[r²SCAN] amorphous InGaZnO4 of low density (5.53 g/cm³), In atom (bonded to 5 O; 3.93 Å from the defect) at an O vacancy holding one H (charge -1; as H on metal; the missing O was bonded to 3 In and 1 Ga; nearest metals Zn at 1.4 Å, In at 1.8 Å, In at 2.3 Å, Ga at 3.0 Å and Ga at 3.5 Å) (remark: not checked against measurements; a learned potential made the glass; metals trap two of the electrons, and in HSE06 such forms are almost never as stable as charge +1; includes a lasting rearrangement of the glass; without the cell's charged background, about 0.2 eV higher per unit of positive charge; with the core hole its sign may differ): initial-state In 1s core-level shift (CLS) from the mean In binding energy in the defect-free film = 0.30 eV, initial-state chemical shift of the In 1s XPS binding energy from the same atom's defect-free value = 0.03 eV